DFT results

When the electron-induced heterolytic cleavage BrCN → CN⁻ + Br⁺ in the gas phase (parent molecule: cyanogen bromide) is calculated with r2SCAN-D4//ωB97X-D3(BJ) (remark: not checked against measurements), the Eth (thermochemical, 0 K) is 11.87 eV.
We ran transition-state theory on r2SCAN+rVV10 on the reaction O-[C3H9Si]* + Hf(NMe2)4 → O-Hf(NMe2)3* + [C3H9Si]NMe2 (Hf(NMe2)4 = tetrakis(dimethylamido)hafnium) at a full inhibitor layer of (diethylamino)trimethylsilane (bound by SiMe3(NEt2) + H* → SiC3H9* + C4H11N; 2.5 per nm²) on amorphous HfO2 with 6.7 OH per nm² (1.19 nm² cell, gas at 10 Pa) (remark: not checked against measurements; an unconfirmed saddle; one patch of a glass that a learned potential made; other bonds change too; with estimated vibrations) and found that its log10 of the net rate per site in s⁻¹ at 150 °C, for this reaction in the absence of competing ones is -19.9, its log10 of the net rate per site in s⁻¹ at 250 °C, for this reaction in the absence of competing ones is -17.5 and its log10 of the net rate per site in s⁻¹ at 350 °C, for this reaction in the absence of competing ones is -15.9.
When tetragonal (P42/nmc) Hf0.5Zr0.5O2 with S on 6.25% of the anion sites (stress-free, one quasi-random Hf16Zr16O60S4 cell) is calculated with GGA-PBEsol (remark: not checked against measurements; the tetragonal cell is distorted, and is tetragonal only on average), the average ion-clamped dielectric constant ε∞ is 5.73.
When Sc-doped polar orthorhombic HfO2 (Pca2₁) with Sc on 6.25% of cation sites and charge-compensating vacancies on 1.56% of O sites ((111) film at 0% biaxial strain, one quasi-random Hf30Sc2O63 cell) is calculated with r2SCAN+rVV10 (remark: not checked against measurements), the average clamped static dielectric constant is 20.8, the κ along the surface normal of the film (static, fixed strain) is 20.6, the average ion-clamped dielectric constant ε∞ is 4.70, the static dielectric constant along the long a axis at fixed strain is 18.5, the ε22(0), electronic plus ionic, at fixed strain is 22.1 and the static dielectric constant along the polar c axis at fixed strain is 21.8.
We ran a collision-limit estimate on ωB97M(2)//PBE0-D3(BJ) on the gas-phase reaction YCl2(OtBu) → YCl2 + OtBu (remark: not checked against measurements) and found that its log10 of the upper-bound first-order rate constant (s⁻¹) in the high-pressure limit at 200 °C is -36.7, its log10 of the upper-bound first-order rate constant (s⁻¹) in the high-pressure limit at 300 °C is -27.1 and its log10 of the upper-bound first-order rate constant (s⁻¹) in the high-pressure limit at 400 °C is -20.3.
When an N vacancy in a stack of amorphous HfO2 sandwiched between TiN(001) electrodes (in the electrode's outer plane at interface 1, at a site bonded to 5 Ti, 8.6×10¹³ per cm²) is calculated with r²SCAN (remark: one site in one model; not checked against measurements), the ΔEf at the gate-electrode Fermi level, N2 molecules as reference is 2.85 eV.
When CH2NC(ads) on IrAl(110) with Al/Ir termination is calculated with RPBE//rev-vdW-DF2 (remark: the same calculation in rev-vdW-DF2 missed its lab check), the formation energy E_f with respect to gaseous CH4, NH3 and H2 is 3.96 eV.
We ran PBE0-D3(BJ)//ωB97X-D3(BJ) on the protonolysis reaction MoO2I2(g) + HCl(g) → MoO2ClI(g) + HI(g) (remark: the same calculation in ωB97M-V missed its lab check on transition metals' reaction enthalpies) and found that its reaction enthalpy ΔHr (298 K) is 3.7 kJ mol⁻¹.
When a surface Ir atom (bonded to 9 Ir, and to C of the adsorbate; 1.1 Å below the adsorbate-free surface's top heavy atom) beside intact adsorbed CO on (111) surface of iridium with 25% of its fcc hollows occupied by oxygen in a 2×2 superstructure (coverage 0.98 per nm²) is calculated with r2SCAN on r2SCAN+rVV10 geometries, the ground-state Bader charge of Ir is 0.10 e and the Bader charge of Ir with the core hole (hole charge included) is -0.07 e.
When an O atom (bonded to 4 Zn; 3.01 Å from the defect) at an O vacancy holding two H (charge +2; as one H on metal and a hydroxyl; the missing O was bonded to 4 Zn; nearest metals Zn at 2.1 Å, Zn at 2.2 Å, Zn at 2.3 Å, Zn at 2.8 Å and Zn at 3.7 Å) in amorphous Ga-Zn oxide (Ga:Zn = 1:5) is calculated with r²SCAN (remark: such values missed their lab check; a learned potential made the glass), the ¹⁷O NMR quadrupolar coupling parameter C_Q is -2.51 MHz and the electric field gradient asymmetry parameter is 0.80.
When Ca-doped polar orthorhombic HfO2 (Pca2₁) with Ca on 3.12% of cation sites and charge-compensating vacancies on 1.56% of O sites ((111) film at -3% biaxial strain, one quasi-random Hf31CaO63 cell, uniform polarization reversal through the tetragonal structure) is calculated with GGA-PBEsol (remark: not checked against measurements; the tetragonal structure is no minimum here, so the path may pass by others), the energy barrier for polarization reversal is 41.6 meV per formula unit, the E_reversed − E_initial (dopants fixed in place) is 25.0 meV per formula unit and the spontaneous polarization Ps (half the switched charge along c) is 54.1 μC/cm2.
When the reaction [C2H3O2]* + HfCp2Cl2 → Cl* + [C2H3O2]Hf(C5H5)2Cl (HfCp2Cl2 = dichlorobis(cyclopentadienyl)hafnium) at a full inhibitor layer of acetic acid (bound by AcOH + OH* → C2H3O2* + H2O; 3.4 per nm²) on amorphous SiO2 with 4.1 OH per nm² (1.45 nm² cell) is calculated with rev-vdW-DF2//r2SCAN+rVV10 (remark: not checked against measurements; a spectator ligand has slipped on or left its metal; one patch of a glass that a learned potential made; the slab has a lower form), the energy change of reaction from isolated reactants to adsorbed products is 0.24 eV.
When an isolated pair of neutral Cs and Ta atoms (lowest electronic state found, the interaction energy over the bare nuclei's repulsion) is calculated with scalar-relativistic r2SCAN (remark: not checked against measurements), the Coulomb screening function at an internuclear distance of 0.4 Å is 0.0590, the Coulomb screening function at an internuclear distance of 0.45 Å is 0.0459, the Coulomb screening function at an internuclear distance of 0.5 Å is 0.0364, the Coulomb screening function at an internuclear distance of 0.6 Å is 0.0240, the Coulomb screening function at an internuclear distance of 0.7 Å is 0.0160 and the Coulomb screening function at an internuclear distance of 0.8 Å is 0.0109.
We ran HSE on interstitial O in non-crystalline In-Ga oxide of metal ratio In:Ga = 1:5 (at a site where it rests at charge 0 as a peroxide ion, with O bonded to Ga at 1.93 Å, Ga at 2.01 Å, and O bonded to Ga at 1.94 Å, Ga at 2.18 Å) (remark: a learned potential made the glass; not checked against measurements, and a related check on crystals missed; a single hole may be bound too weakly; one site in one model) and found that its acceptor level (-1/0) below Ec is 0.91 eV, its double acceptor level (-2/-1) below Ec is 1.92 eV, its acceptor level (-1/0) above Ev is 2.28 eV and its double acceptor level (-2/-1) above Ev is 1.27 eV.
We ran RPBE on r2SCAN+rVV10 geometries on single Na atom on freestanding 1T-ZrS2 monolayer with one S vacancy in the top S layer (remark: the same calculation in r2SCAN+rVV10 missed its lab check) and found that its energy at the top of the pass-through barrier, relative to the atom far from the sheet is 0.90 eV and its energy change from an adatom on the pristine sheet to the transition state for crossing the sheet is 3.15 eV.
We ran scalar-relativistic MP2 on an isolated pair of neutral Ge and Xe atoms (lowest electronic state found, relative to the separate atoms) (remark: not checked against measurements) and found that its E_int at R = 0.7 Å is 839.6 eV, its E_int at R = 0.8 Å is 511.2 eV, its E_int at R = 0.9 Å is 315.3 eV, its E_int at R = 1 Å is 201.1 eV, its E_int at R = 1.1 Å is 133.0 eV and its E_int at R = 1.2 Å is 90.38 eV.